At the DFT-r2SCAN level, Ru5CuSi4 (P4/mmm) shows an unscreened intraband plasma energy of 5.32 eV, a lowest principal unscreened plasma frequency of 3.14 eV, a −ε1/ε2 at 633 nm of 0.07, an αs (opaque sample) of 44 %, a light transmittance τv of a 10 nm layer of 34 % and a spectral extent of optical hyperbolicity of 0.04 eV.
According to DFT-r2SCAN, Bi2InPd3 (Cmcm, orthorhombic) has an unscreened intraband plasma energy of 4.71 eV, a lowest principal unscreened plasma frequency of 4.64 eV, a lowest plasmon energy of 11.12 eV, a −ε1/ε2 at 633 nm of 1.0, an αs (opaque sample) of 28 % and a light transmittance τv of a 10 nm layer of 30 %.
According to r2SCAN+rVV10, Y6Sb2AsSe3 (C2/m, monoclinic) has an unscreened intraband plasma energy of 3.68 eV, a lowest principal unscreened plasma frequency of 3.33 eV, a lowest plasmon energy of 1.52 eV, a width of the transparency window above the plasmon of 0.00 eV, an αs (opaque sample) of 57 % and a light transmittance τv of a 10 nm layer of 60 %.
At the DFT-r2SCAN level, Sn4Pt3RhBa2 (P-4m2, tetragonal) shows an unscreened intraband plasma energy of 4.02 eV, a lowest principal unscreened plasma frequency of 2.50 eV, a lowest plasmon energy of 11.71 eV, a −ε1/ε2 at 633 nm of 0.53, an αs (opaque sample) of 39 % and a light transmittance τv of a 10 nm layer of 36 %.
At the DFT-r2SCAN level, Al2CuY3 (P4/mmm, tetragonal) shows an unscreened intraband plasma energy of 3.42 eV, a lowest plasmon energy of 13.07 eV, an αs (opaque sample) of 45 %, a light transmittance τv of a 10 nm layer of 18 %, a spectral extent of optical hyperbolicity of 0.00 eV and a mean imaginary part of the interband dielectric function from 800 to 2500 nm of 25.
According to DFT-r2SCAN, Sn3ZnBa2 (Pmm2, orthorhombic) has an unscreened intraband plasma energy of 2.92 eV, a lowest principal unscreened plasma frequency of 2.06 eV, a lowest plasmon energy of 10.48 eV, an αs (opaque sample) of 54 %, a light transmittance τv of a 10 nm layer of 28 % and a spectral extent of optical hyperbolicity of 0.00 eV.
At the DFT-r2SCAN level, Ti4Ni3Pd (R-3m) shows an unscreened intraband plasma energy of 3.49 eV, a lowest plasmon energy of 14.42 eV, an αs (opaque sample) of 42 %, a light transmittance τv of a 10 nm layer of 31 %, a spectral extent of optical hyperbolicity of 0.00 eV and a mean imaginary part of the interband dielectric function from 800 to 2500 nm of 40.
At the DFT-r2SCAN level, Y2CuB2 (Cmmm) shows an unscreened intraband plasma energy of 5.04 eV, a lowest principal unscreened plasma frequency of 4.05 eV, a lowest plasmon energy of 15.11 eV, an αs (opaque sample) of 46 %, a light transmittance τv of a 10 nm layer of 44 % and a spectral extent of optical hyperbolicity of 0.00 eV.
According to DFT-r2SCAN, Ni3ZnB2 (C2/m) has an unscreened intraband plasma energy of 3.83 eV, a lowest principal unscreened plasma frequency of 3.17 eV, a lowest plasmon energy of 14.09 eV, an αs (opaque sample) of 45 %, a light transmittance τv of a 10 nm layer of 25 % and a spectral extent of optical hyperbolicity of 0.00 eV.
At the DFT-r2SCAN level, LaNiIr (C2/m) shows an unscreened intraband plasma energy of 2.90 eV, a lowest principal unscreened plasma frequency of 2.02 eV, a lowest plasmon energy of 11.54 eV, an αs (opaque sample) of 41 %, a light transmittance τv of a 10 nm layer of 18 % and a spectral extent of optical hyperbolicity of 0.00 eV.
According to DFT-r2SCAN, HfIr6Ga5 (Immm) has an unscreened intraband plasma energy of 4.69 eV, a lowest principal unscreened plasma frequency of 3.33 eV, a lowest plasmon energy of 20.12 eV, an αs (opaque sample) of 46 %, a light transmittance τv of a 10 nm layer of 28 % and a spectral extent of optical hyperbolicity of 0.00 eV.
At the DFT-r2SCAN level, Mg2PdCu (P4/mmm) shows an unscreened intraband plasma energy of 7.92 eV, a lowest principal unscreened plasma frequency of 7.77 eV, a lowest plasmon energy of 8.00 eV, a −ε1/ε2 at 633 nm of 1.7, an αs (opaque sample) of 20 % and a light transmittance τv of a 10 nm layer of 40 %.
According to DFT-r2SCAN, SnNi2Er6 (Immm, orthorhombic) has an unscreened intraband plasma energy of 1.63 eV, a lowest principal unscreened plasma frequency of 1.53 eV, a lowest plasmon energy of 13.52 eV, a −ε1/ε2 at 633 nm of 0.12, an αs (opaque sample) of 44 % and a light transmittance τv of a 10 nm layer of 28 %.
According to DFT-r2SCAN, Cr3MoV2 (Cmmm, orthorhombic) has an unscreened intraband plasma energy of 5.71 eV, a lowest principal unscreened plasma frequency of 5.20 eV, a lowest plasmon energy of 10.68 eV, an αs (opaque sample) of 41 %, a light transmittance τv of a 10 nm layer of 12 % and a spectral extent of optical hyperbolicity of 0.00 eV.
At the DFT-r2SCAN level, CuHo2Ge6 (Amm2, orthorhombic) shows an unscreened intraband plasma energy of 3.98 eV, a lowest principal unscreened plasma frequency of 2.92 eV, a lowest plasmon energy of 16.18 eV, a −ε1/ε2 at 633 nm of 0.23, an αs (opaque sample) of 36 % and a light transmittance τv of a 10 nm layer of 20 %.
At the DFT-r2SCAN level, ScZrS (P4/nmm) shows an unscreened intraband plasma energy of 3.69 eV, a lowest principal unscreened plasma frequency of 3.52 eV, a lowest plasmon energy of 18.01 eV, an αs (opaque sample) of 49 %, a light transmittance τv of a 10 nm layer of 40 % and a spectral extent of optical hyperbolicity of 0.00 eV.
At the DFT-r2SCAN level, SnZnAg6Ba2 (R-3m, rhombohedral) shows an unscreened intraband plasma energy of 3.14 eV, a lowest principal unscreened plasma frequency of 3.05 eV, a lowest plasmon energy of 8.09 eV, a −ε1/ε2 at 633 nm of 0.45, an αs (opaque sample) of 39 % and a light transmittance τv of a 10 nm layer of 33 %.
According to DFT-r2SCAN, Ni4PdIn (F-43m) has an unscreened intraband plasma energy of 5.24 eV, a −ε1/ε2 at 633 nm of 0.49, an αs (opaque sample) of 33 %, a light transmittance τv of a 10 nm layer of 26 % and a mean imaginary part of the interband dielectric function from 800 to 2500 nm of 37.
At the r2SCAN+rVV10 level, RhBa4I4 (C2/m, monoclinic) shows an unscreened intraband plasma energy of 1.41 eV, a lowest principal unscreened plasma frequency of 0.22 eV, a lowest plasmon energy of 1.01 eV, an interband transition threshold of 1.37 eV, a width of the transparency window above the plasmon of 0.36 eV and an αs (opaque sample) of 78 %.
At the DFT-r2SCAN level, Sc3AsOS (P21/m, monoclinic) shows an unscreened intraband plasma energy of 2.55 eV, a lowest principal unscreened plasma frequency of 1.17 eV, a lowest plasmon energy of 16.84 eV, an αs (opaque sample) of 58 %, a light transmittance τv of a 10 nm layer of 59 % and a spectral extent of optical hyperbolicity of 0.00 eV.
At the DFT-r2SCAN level, Al3PtCa2 (P63/mmc, hexagonal) shows an unscreened intraband plasma energy of 3.53 eV, a lowest principal unscreened plasma frequency of 3.25 eV, a lowest plasmon energy of 13.94 eV, a −ε1/ε2 at 633 nm of 0.09, an αs (opaque sample) of 45 % and a light transmittance τv of a 10 nm layer of 25 %.
At the DFT-r2SCAN level, BiIn2Pd6 (P-62m, hexagonal) shows an unscreened intraband plasma energy of 5.00 eV, a lowest plasmon energy of 10.99 eV, a −ε1/ε2 at 633 nm of 0.31, an αs (opaque sample) of 36 %, a light transmittance τv of a 10 nm layer of 28 % and a spectral extent of optical hyperbolicity of 0.00 eV.
At the DFT-r2SCAN level, Au4Y3Ge4 (Immm, orthorhombic) shows an unscreened intraband plasma energy of 2.85 eV, a lowest principal unscreened plasma frequency of 1.90 eV, a lowest plasmon energy of 13.33 eV, an αs (opaque sample) of 47 %, a light transmittance τv of a 10 nm layer of 21 % and a spectral extent of optical hyperbolicity of 0.00 eV.
At the DFT-r2SCAN level, AgMg3Ca4 (P4/mmm, tetragonal) shows an unscreened intraband plasma energy of 5.24 eV, a lowest principal unscreened plasma frequency of 4.94 eV, a lowest plasmon energy of 9.71 eV, a −ε1/ε2 at 633 nm of 0.89, an αs (opaque sample) of 29 % and a light transmittance τv of a 10 nm layer of 46 %.
At the DFT-r2SCAN level, AgPt2Y4 (R-3m, rhombohedral) shows an unscreened intraband plasma energy of 3.70 eV, a lowest plasmon energy of 11.59 eV, a −ε1/ε2 at 633 nm of 0.84, an αs (opaque sample) of 42 %, a light transmittance τv of a 10 nm layer of 54 % and a spectral extent of optical hyperbolicity of 0.00 eV.
According to r2SCAN+rVV10, Ag3ScSr2Sb4 (P-4m2, tetragonal) has an unscreened intraband plasma energy of 4.21 eV, a lowest principal unscreened plasma frequency of 0.74 eV, a lowest plasmon energy of 11.96 eV, an αs (opaque sample) of 52 %, a light transmittance τv of a 10 nm layer of 36 % and a spectral extent of optical hyperbolicity of 0.86 eV.
According to DFT-r2SCAN, In4SnBi (Pmmn) has an unscreened intraband plasma energy of 6.41 eV, a lowest principal unscreened plasma frequency of 6.12 eV, a lowest plasmon energy of 11.69 eV, a −ε1/ε2 at 633 nm of 1.5, an αs (opaque sample) of 16 % and a light transmittance τv of a 10 nm layer of 13 %.
At the DFT-r2SCAN level, A15 Mo3Os (Pm-3n) shows an unscreened intraband plasma energy of 5.11 eV, a lowest plasmon energy of 11.27 eV, a −ε1/ε2 at 633 nm of 0.31, an αs (opaque sample) of 28 %, a light transmittance τv of a 10 nm layer of 12 % and a mean imaginary part of the interband dielectric function from 800 to 2500 nm of 87.
According to DFT-r2SCAN, AlIrNiTa (F-43m, cubic) has an unscreened intraband plasma energy of 2.86 eV, a lowest plasmon energy of 19.20 eV, an αs (opaque sample) of 52 %, a light transmittance τv of a 10 nm layer of 22 % and a mean imaginary part of the interband dielectric function from 800 to 2500 nm of 15.
At the DFT-r2SCAN level, Zn5Ag5Ca2 (Pmmm, orthorhombic) shows an unscreened intraband plasma energy of 6.58 eV, a lowest principal unscreened plasma frequency of 5.71 eV, a lowest plasmon energy of 9.11 eV, a −ε1/ε2 at 633 nm of 1.7, an αs (opaque sample) of 20 % and a light transmittance τv of a 10 nm layer of 41 %.
According to DFT-r2SCAN, Sn2Cu2Th (P4/nmm, tetragonal) has an unscreened intraband plasma energy of 3.13 eV, a lowest principal unscreened plasma frequency of 1.72 eV, a lowest plasmon energy of 13.79 eV, an αs (opaque sample) of 41 %, a light transmittance τv of a 10 nm layer of 20 % and a spectral extent of optical hyperbolicity of 0.00 eV.
At the DFT-r2SCAN level, Pd3Y2Sr (P4/mmm, tetragonal) shows an unscreened intraband plasma energy of 5.27 eV, a lowest principal unscreened plasma frequency of 4.92 eV, a lowest plasmon energy of 10.77 eV, a −ε1/ε2 at 633 nm of 0.67, an αs (opaque sample) of 41 % and a light transmittance τv of a 10 nm layer of 44 %.